monolayer H-terminated Si(111) (one H per top Si atom) after adsorbing 2.6 HF molecules per nm², 1.15 nm² slab cell by r2SCAN+rVV10 (remark: a rebuilt layer, which a real surface needn't reach; from a provisional projection) -> mean Si–Si back-bond ICOHP before modification (intact bonds, lifted surface Si bonded to 3 added F) -5.55 eV, average ICOHP of the intact back bonds to Si after modification, for a lifted surface Si atom bonded to 3 added F -6.17 eV